formula & symmetry & functional & result \\
\hline
orthorhombic BrCl$_{2}$HgRb & Cmcm & r2SCAN+rVV10 & electron effective mass 0.49 electron masses \\
monoclinic Cl$_{4}$IRbTi & C2/m & r2SCAN+rVV10 & mean Bader charge (Rb) 0.87 e; mean Bader charge (Ti) 2.02 e; mean Bader charge (I) -0.57 e; mean Bader charge (Cl) -0.58 e \\
cubic AmCs$_{2}$I$_{6}$Na & Fm$\bar{3}$m & r2SCAN+rVV10 & energy above hull 21 meV/atom; cohesive energy 2.96 eV/atom; density 4.71 g/cm³; formation energy with spin-orbit coupling -1.558 eV/atom \\
cubic PbSn$_{3}$Te$_{4}$ & Pm$\bar{3}$m & r2SCAN+rVV10 & mean Bader charge (Pb) 0.74 e; mean Bader charge (Sn) 0.69 e; mean Bader charge (Te) -0.70 e \\
hexagonal CdPdSm & P$\bar{6}$2m & r2SCAN meta-GGA & bulk modulus 86 GPa \\
cubic Ba$_{4}$O$_{12}$Sn$_{3}$Y & Im$\bar{3}$m & r2SCAN meta-GGA & field gradient Vzz (Ba) 2.11 ×10²¹ V/m²; field gradient's asymmetry (Ba) 0.00; quadrupole coupling size (Ba) 12.0 MHz; highest NQR line (Ba) 6.02 MHz; field gradient Vzz (Y) 0.00 ×10²¹ V/m²; field gradient Vzz (Sn) -13.9 ×10²¹ V/m² \\
monoclinic Bi$_{2}$O$_{7}$Y$_{2}$ & Cm & r2SCAN meta-GGA & hydrostatic bulk modulus 60.1 GPa \\
orthorhombic AlCaIr$_{2}$La & Imm2 & r2SCAN meta-GGA & mean interband ε2 from 800 to 2500 nm 29 \\